Simulation summary

We ran r2SCAN+rVV10 on the reaction B(CH3)3(g) → B(CH3)2* + CH3* (dissociative adsorption) at two neighbouring top atoms (bare Si and bare Si) on otherwise H-covered 4H-SiC(0001) (0.98 nm² cell) (remark: this method missed its lab check on barriers; a spin crossing wasn't calculated; its electronic state is in doubt) and found that its E_TS − E(separated reactants) is -0.61 eV.
We ran rev-vdW-DF2//r2SCAN+rVV10 on the reaction Ru(tmm)(CO)3 → C7H5O3Ru* + H* (by C-H scission; Ru(tmm)(CO)3 = tricarbonyl(trimethylenemethane)ruthenium) at a full inhibitor layer of acetylacetone (enol) (bound by Hacac → C5H7O2* + ½ H2; 2.7 per nm²), less one molecule per cell, on pristine Co(0001) (1.47 nm² cell) (remark: not checked against measurements; an unconfirmed saddle; the inhibitors move aside, over an unknown barrier) and found that its energy of the transition state with respect to the separated reactants is -1.34 eV, its barrier height measured from the adsorbed state is 0.75 eV and its inhibitor-induced shift in transition-state energy (inhibited minus uninhibited surface, each at its best site) is 0.84 eV.
When the reaction [C5H7O2]* + MoO2Cl2 → Cl* + [C5H7O2]MoO2Cl* at a full inhibitor layer of acetylacetone (enol) (bound by Hacac + OH* → C5H7O2* + H2O; 0.7 per nm²) on SiOCH model surface of methylated a-SiO2 (2.8 Si-CH3/nm², 1.4 OH/nm²) (1.45 nm² cell) is calculated with rev-vdW-DF2//r2SCAN+rVV10 (remark: not checked against measurements; from a constrained structure, not a true saddle; one patch of a glass that a learned potential made; the slab may have a lower form), the energy of the transition state with respect to the separated reactants is 1.69 eV and the barrier height measured from the adsorbed state is 2.09 eV.
We ran optB88-vdW//r2SCAN+rVV10 on the reaction RuO4 → RuO3* + O* at a full inhibitor layer of butanal (bound by butanal → C4H7O* + ½ H2; 5.6 per nm²) on TiN (100), bare (1.78 nm² cell) (remark: not checked against measurements; a higher saddle may lie on the way; from a constrained structure, not a true saddle; its electronic state is in doubt; the inhibitors move aside, over an unknown barrier; the top may be a constrained point on the way into the layer) and found that its energy of the transition state with respect to the separated reactants is -0.24 eV and its inhibitor-induced shift in transition-state energy (inhibited minus uninhibited surface, each at its best site) is 5.83 eV.
When the reaction HfCp(NMe2)3 → Hf(C5H5)(NMe2)2* + NMe2* (HfCp(NMe2)3 = (cyclopentadienyl)tris(dimethylamido)hafnium) at a full inhibitor layer of hexanethiol (bound by HexSH → C6H13S* + ½ H2; 6.1 per nm²), less one molecule per cell, on pristine Cu(111) (1.48 nm² cell) is calculated with r2SCAN+rVV10 (remark: not checked against measurements; a lower path may exist; a surface atom is drawn up, over an unknown barrier; from a constrained structure, not a true saddle; the inhibitors move aside, over an unknown barrier), the energy of the transition state with respect to the separated reactants is 6.89 eV, the barrier height measured from the adsorbed state is 7.49 eV and the inhibitor-induced shift in transition-state energy (inhibited minus uninhibited surface, each at its best site) is 7.66 eV.
When the reaction Mo(MeCp)(CO)2(NO) → Mo(MeCp)(CO)(NO)* + CO (Mo(MeCp)(CO)2(NO) = dicarbonyl(methylcyclopentadienyl)(nitrosyl)molybdenum) at a full inhibitor layer of (dimethylamino)trimethylsilane (bound by SiMe3(NMe2) + H* → SiC3H9* + C2H7N; 2.7 per nm²), less one molecule per cell, on amorphous Al2O3 film surface with an areal OH density of 7.2/nm² (1.11 nm² cell) is calculated with optB88-vdW//r2SCAN+rVV10 (remark: not checked against measurements; from a constrained structure, not a true saddle; one patch of a glass that a learned potential made; the slab has a lower form; the true top may be higher), the energy of the transition state with respect to the separated reactants is -0.29 eV, the barrier height measured from the adsorbed state is 0.74 eV and the inhibitor-induced shift in transition-state energy (inhibited minus uninhibited surface, each at its best site) is -0.33 eV.
We ran optB88-vdW//r2SCAN+rVV10 on the reaction HfCp2Me2 → Hf(C5H5)2Me* + Me* (HfCp2Me2 = bis(cyclopentadienyl)dimethylhafnium) at a full inhibitor layer of acetic acid (bound by AcOH → C2H3O2* + ½ H2; 7.4 per nm²), less one molecule per cell, on pristine W(110) (1.48 nm² cell) (remark: not checked against measurements; from a constrained structure, not a true saddle; the inhibitors move aside, over an unknown barrier) and found that its energy of the transition state with respect to the separated reactants is 5.05 eV, its barrier height measured from the adsorbed state is 5.66 eV and its inhibitor-induced shift in transition-state energy (inhibited minus uninhibited surface, each at its best site) is 6.61 eV.
When the reaction Mo(NtBu)2(NMe2)2 → Mo(NtBu)2(NMe2)* + NMe2* (Mo(NtBu)2(NMe2)2 = bis(tert-butylimido)bis(dimethylamido)molybdenum) at a full inhibitor layer of pyridine (bound by pyridine → C5H4N* + ½ H2; 4.6 per nm²), less one molecule per cell, on pristine Mo(110) (1.54 nm² cell) is calculated with r2SCAN+rVV10 (remark: not checked against measurements; from a constrained structure, not a true saddle; the top may be a constrained point on the way into the layer), the energy of the transition state with respect to the separated reactants is 1.39 eV and the inhibitor-induced shift in transition-state energy (inhibited minus uninhibited surface, each at its best site) is 6.04 eV.
When the reaction [C5H9O2]* + HfCp(NMe2)3 → NMe2* + [C5H9O2]Hf(C5H5)(NMe2)2 (HfCp(NMe2)3 = (cyclopentadienyl)tris(dimethylamido)hafnium) at a full inhibitor layer of pivalic acid (bound by tBuCOOH + NH2* → C5H9O2* + NH3; 3.4 per nm²) on amorphous Si3N4 surface with 4.3 NH2 nm⁻² and 4.3 NH nm⁻² (1.16 nm² cell) is calculated with HSE06-D3(BJ)//r2SCAN+rVV10 (remark: not checked against measurements; from a constrained structure, not a true saddle; its edge-sharing tetrahedra may be unusually reactive; one patch of a glass that a learned potential made; other bonds change too; the slab has a lower form), the energy of the transition state with respect to the separated reactants is 6.24 eV and the barrier height measured from the adsorbed state is 6.99 eV.
We ran rev-vdW-DF2//r2SCAN+rVV10 on the reaction O-[C4H12NSi]* + HfCl4 → O-HfCl3* + [C4H12NSi]Cl* at a full inhibitor layer of bis(dimethylamino)dimethylsilane (bound by SiMe2(NMe2)2 + H* → SiC4H12N* + C2H7N; 2.0 per nm²), less one molecule per cell, on amorphous TiO2 film surface with an areal OH density of 4.1/nm² (1.46 nm² cell) (remark: not checked against measurements; a higher saddle may lie on the way; one patch of a glass that a learned potential made) and found that its energy of the transition state with respect to the separated reactants is -0.03 eV and its barrier height measured from the adsorbed state is 1.49 eV.
When the reaction HfCp(NMe2)3 → C11H22HfN3* + H* (by C-H scission; HfCp(NMe2)3 = (cyclopentadienyl)tris(dimethylamido)hafnium) at a full inhibitor layer of butylamine (bound by BuNH2 → C4H10N* + ½ H2; 2.5 per nm²), less one molecule per cell, on bare Ru(0001) (1.57 nm² cell) is calculated with optB88-vdW//r2SCAN+rVV10 (remark: not checked against measurements; an unconfirmed saddle), the energy of the transition state with respect to the separated reactants is -1.14 eV, the barrier height measured from the adsorbed state is 0.68 eV and the inhibitor-induced shift in transition-state energy (inhibited minus uninhibited surface, each at its best site) is 1.04 eV.
We ran ωB97M-V//r2SCAN+rVV10 on the reaction O-H* + Hf(OtBu)4 → O-Hf(OtBu)3* + tBuOH (Hf(OtBu)4 = tetrakis(tert-butoxo)hafnium) at a full inhibitor layer of acetylacetone (enol) (bound by Hacac + OH* → C5H7O2* + H2O; 3.3 per nm²) on amorphous HfO2 film surface with an areal OH density of 6.7/nm² (1.19 nm² cell) (remark: not checked against measurements; from a constrained structure, not a true saddle; one patch of a glass that a learned potential made) and found that its energy of the transition state with respect to the separated reactants is 3.05 eV and its inhibitor-induced shift in transition-state energy (inhibited minus uninhibited surface, each at its best site) is 5.18 eV.
When the reaction Si-Si + H2O → Si-OH + H-Si of one molecule with one Si-Si bond in hydrogenated silicon-rich silicon nitride (SRN, a-SiN:H, H atomic fraction 13%) represented by Si52N56H16 (mean over 3 typical bonds) is calculated with r2SCAN+rVV10 (remark: barely checked against measurements; the glass is a bond-switching model; probably about 0.2 eV too low, to judge by coupled cluster on molecules; many such bonds gave no path; at some sites the attacked bond doesn't fully break), the relative TS energy ΔE_TS (w.r.t. the gas-phase reactant and guest-free glass) is 1.57 eV and the energy barrier relative to the most stable pre-reaction complex at the bond is 1.53 eV.
When the reaction Si-N + HF → Si-F + H-N of one molecule with one Si-N bond in hydrogenated amorphous silicon carbonitride (SiCN:H) with 21% H (modelled as Si46N32C26H28) (lowest found in a search over such bonds) is calculated with r2SCAN on r2SCAN+rVV10 geometries (remark: barely checked against measurements; the glass is a bond-switching model; this glass's gap and easiest reactions may be those of defects; probably about 0.2 eV too low, to judge by coupled cluster on molecules), the relative TS energy ΔE_TS (w.r.t. the gas-phase reactant and guest-free glass) is -0.10 eV.
We ran PBE0-D3(BJ) on r2SCAN+rVV10 geometries on the reaction Si-Si + NH3 → Si-NH2 + H-Si of one molecule with one Si-Si bond in amorphous Si:H at 10 at.% H concentration (cell composition H12Si108) (mean over 3 typical bonds) (remark: barely checked against measurements; a learned potential made the glass; some cells of the glass have a lower form; probably about 0.2 eV too low, to judge by coupled cluster on molecules; many such bonds gave no path; at some sites a higher saddle may lie on the way) and found that its relative TS energy ΔE_TS (w.r.t. the gas-phase reactant and guest-free glass) is 3.46 eV.
We ran r2SCAN+rVV10 on the reaction Si-C + CH3OH → Si-OCH3 + H-C of one molecule with one Si-C bond in hydrogenated amorphous silicon carbonitride (SiCN:H) with 39% H (modelled as Si36N22C28H54) (at one 1.92 Å bond picked for a low transition state, with the attacked Si bonded to 2 N and 2 C, and the leaving C to 1 H and 3 Si at angles of 93°, 102° and 146° to the bond) (remark: barely checked against measurements; the glass is a bond-switching model; probably about 0.2 eV too low, to judge by coupled cluster on molecules) and found that its relative TS energy ΔE_TS (w.r.t. the gas-phase reactant and guest-free glass) is 0.34 eV and its energy barrier relative to the most stable pre-reaction complex at the bond is 0.93 eV.